According to r2SCAN meta-GGA, the Va_Al[0] defect in YAu2Al2 in I4/mmm (25-atom cell) has a D(E) averaged from about 0.4 eV below to about 0.4 eV above EF of 0.472 states/eV per atom.

According to DFT (PBEsol), a (110) slab of CaMgAuIn in C2/m (12.4 Å film) has a D(E) averaged from about 0.2 eV below to about 0.2 eV above EF of 0.559 states/eV per atom.

At the OFR2 level, the (100) surface of BaZn2AlGe in I4mm (13.3 Å film) shows an electron work function of 3.2 eV.

According to r2SCAN meta-GGA, a neutral Rh-on-Co antisite in SrRhCoSi2 in I-4m2 (25-atom cell) has a mean radial shift ⟨Δr⟩ of the defect's first neighbours (negative if inward) of 0.065 Å and a max. displacement of host atoms of 0.071 Å.

At the HSEsol level, a (001) slab of TaNb11 (about 15 Å thick) shows a calculated bandgap energy of 0.0 eV.

At the r2SCAN+rVV10 level, Sr2SnF8 in C2/m shows a calculated largest gap near EF of 5.505 eV and a calculated energy gap between occupied and unoccupied states of 5.505 eV.

At the rVV10 level, a sheet of CrGe2F6 in P-1 (1 layer) shows a cleavage energy of 0.3 J/m2.

According to r2SCAN meta-GGA, Ga substituting for Ge in La2Ir4GeAs3 in P-4m2 (1 in 4) has an a-axis length of 4.273 Å, a cell length c of 10.19 Å, an average distance from the dopant site to its 4 nearest neighbors of 2.503 Å and a change in average atomic volume of -0.082 %.